Simulation summary

Compound & Space group & Method & Calculated E$_{g}$ [eV] \\
\hline
Au$_{4}$Zn & R-3m, #166 & vdW-DF2 & 0.00 \\